[VF5(H2O)]− in water (octahedral, spin multiplicity 2) was studied in ωB97M-V/SMD//B3LYP-D4 with no outer waters, where its min. V-F Wiberg bond order (WBO) equals 0.58, its maximum V–F bond order (Wiberg) equals 0.73 and its WBI(V–OH₂) equals 0.25.